Simulation summary

r2SCAN+D4 predicts that GeH4 in Immm has a net magnetic moment of 0.00 μB per atom.
r2SCAN0 gives coesite (SiO₂) a net magnetic moment of 0.00 μB per atom.
r2SCAN+rVV10 predicts that Tl₃SbS₄ in I4̄3m has a net magnetic moment of 0.00 μB per atom.
r2SCANh predicts that antifluorite K₂Te has a net magnetic moment of 0.00 μB per atom.
r2SCAN predicts that W₂Ni₂BeSi in Cmcm has a net magnetic moment of 0.00 μB per atom.
r2SCAN predicts that LiCaAlF₆ in P6₃22 has a net magnetic moment of 0.00 μB per atom.
r2SCAN predicts that BaZn2Ge2O7 in Cmcm has a net magnetic moment of 0.00 μB per atom.
PBE gives BaPt₂Cd₂ in I4/mmm a net magnetic moment of 0.00 μB per atom.
r2SCAN gives elpasolite K₂NaVF₆ (remark: the magnetic order is undecided) a net magnetic moment of 0.20 μB per atom.
r2SCAN predicts that Ru3BeSi2 in I4/mmm has a net magnetic moment of 0.00 μB per atom.
PBE predicts that Zr₂Ni₂GaSb in P4̄m2 has a net magnetic moment of 0.00 μB per atom.
r2SCAN gives CuFe₂O₆ in P312 a net magnetic moment of 0.00 μB per atom.